Computed values

Compound; Symmetry; Method; Result
TlGe3SbTe5; R3m; r2SCAN+rVV10; "modulus of rigidity 25 GPa; Young's modulus of elasticity 61 GPa"
Ag3Au2Sn; R32; r²SCAN; "mass per unit volume 12.65 g/cm³; formation energy with respect to competing phases 50 meV per atom; energy of cohesion 3.15 eV/atom; Fermi-level density of states 0.29 per eV per atom"